crystal & method & remark & adiabatic IE with rearrangement upon ionization [eV] \\
\hline
gaseous CF3CFCF2CF2CF3 & ωB97M-V//ωB97X-D3(BJ) & not checked against measurements & 9.17 \\